Calculated properties

Ti3NbPd8 [Immm] / r2SCAN / mean Ti–neighbor distance (10 nearest neighbors) 2.737 Å